We ran r2SCAN on CsNaCuI3 [Cmcm, no. 63] and found that its high-frequency dielectric constant is 3.64.
When CaAs [P63/mmc, no. 194] is calculated with r2SCAN+rVV10, for the best-conducting or the mean polarisation (remark: above a zero of ε1 at 4.34 eV that is too damped to count), the lowest plasmon energy (best-conducting or mean polarization) is 6.62 eV.
When Co2SbAs [P-6m2, no. 187] is calculated with r2SCAN, the mass density is 8.69 g/cm^3, the energy relative to the most stable decomposition products is 112 meV atom⁻¹, the cohesive energy per atom is 3.76 eV atom⁻¹ and the DOS at the Fermi level is 0.60 per eV per atom.
We ran r2SCAN+rVV10 on AgInGeSe4 [I-4] and found that its V/N is 27.3 Å3/atom.
When LuTeI [Pmmn] is calculated with an optimally tuned hybrid (PBE-based, with a spin-orbit correction), the calculated smallest vertical gap minus fundamental gap at the optimally tuned hybrid level is 0.00 eV.
We ran r2SCAN+rVV10 on ZnBe3I4Br4 [C2, no. 5] and found that its m*_DOS,e is 1.81 m_e, its m*_e along the lightest axis is 0.93 m_e, its heaviest principal electron mass is 4.17 m_e, its vertical energy gap from the conduction band edge to the next band up is 1.38 eV, its hole density-of-states effective mass is 7.20 m_e and its hole effective mass in the lightest direction is 2.05 m_e.
When Ag2HgSI2 [Cmc21] is calculated with HSE06, the calculated VBM–CBM gap is 2.42 eV.
We ran r2SCAN+rVV10 on CsP2 [P21/m] (no spin) and found that its mass density is 2.96 g/cm^3, its cohesive energy per atom is 3.12 eV atom⁻¹ and its DOS at the Fermi level is 0.203 per eV per atom.
We ran r2SCAN on LiTiNbN3 [Imm2, no. 44] and found that its V/N is 9.7 Å3/atom.
When RbAg2PS4 [I-42m] is calculated with r2SCAN+rVV10, the formation energy per atom is -0.59 eV atom⁻¹.
When Nb2N3 [P-4m2, no. 115] is calculated with PBEsol, the room-temperature resistivity is 45.9 μΩ cm.
When DyPdGa [Pnma, no. 62] is calculated with r2SCAN, the r2SCAN full-QHA average linear CTE at 300 K is 14.1 ppm/°C and the fraction of the positive contribution to thermal expansion canceled by modes with negative Grüneisen parameters at 300 K (r2SCAN) is 0.0 %.
We ran HSE06 on Zn2SiS4 [I-4] and found that its formation energy per atom is -0.84 eV atom⁻¹.
When NH3F [R-3m] is calculated with r2SCAN+rVV10, the net magnetic moment μ is 0.00 Bohr magnetons per atom.
When B1 scandium arsenide is calculated with HSE06, the formation energy per atom is -1.56 eV atom⁻¹. As measured, ScAs (Fm-3m) has a formation enthalpy of -272.7 kJ/mol, or -1.413 eV/atom (NaCl type, 298 K).
When Fe2RhPt [I4/mmm, no. 139] is calculated with r2SCAN, the formation energy per atom is -0.28 eV atom⁻¹.
We ran PBE on AuSiAs [P213] and found that its calculated VBM–CBM gap is 0.00 eV.
We ran Boltzmann equation in r2SCAN, with Na's mass set to 6.9 on NaMgVO4 [Cmcm, no. 63] (temperature: 300, mass of: Na, mass: 6.9) and found that its coherence fraction κ_C/(κ_P + κ_C) at 300 K from r2SCAN BTE calculations with one element's mass modified is 20 %, its Γ_4ph/Γ_total of heat-carrying phonons at 300 K (r2SCAN, BTE, mass of one element changed) is 20 %, its Λ_50 at 300 K (phonon BTE, r2SCAN, mass of one element changed) is 5.2 nm, its κ_L along a at 300 K (BTE, r2SCAN, one element's mass modified) is 3.23 W m-1 K-1, its b-direction κ_ph at 300 K from the Peierls–Boltzmann equation at the r²SCAN level, with one element assigned a different atomic mass is 3.02 W m-1 K-1 and its κ_ph ∥ c (300 K, phonon BTE, DFT-r2SCAN, modified mass for one element) is 3.10 W m-1 K-1.
When LaCo2B2N [I4/mmm, no. 139] is calculated with r2SCAN, the phonon-limited resistivity at 300 K along the most conductive direction (r2SCAN) is 19.60 μΩ cm.
We ran r2SCAN on NaSbTe2 [R-3m, no. 166] and found that its net magnetic moment μ is 0.00 Bohr magnetons per atom.
We ran r2SCAN on Li9Al4Sn5 [P-3m1] and found that its solar absorptance α_s (flat surface) is 42 %, its −ε′/ε″ (800 nm) is 0.00, its power reflection coefficient at 800 nm is 52 %, its light transmittance τ_v of a layer of thickness 10 nm under daylight illumination is 16 %, its 800 nm reflectivity contrast between light polarizations is 17 points and its intermediate principal plasma energy normalized to the largest is 1.
When Pd2CdZn [P4/mmm] is calculated with r2SCAN, the DOS at the Fermi level is 0.224 per eV per atom.
When Hf2CdN [P63/mmc, no. 194] is calculated with r2SCAN, the V/N is 16.8 Å3/atom.
We ran r2SCAN on Au3Cd [Pm-3m, no. 221] and found that its energy width of the hyperbolic regime is 0.00 eV, its C* is 13, its lightness in CIE L*a*b* colour space is 84, its red–green coordinate a* is 9, its b* is 9 and its lowest of the three principal plasma energies is 8.73 eV.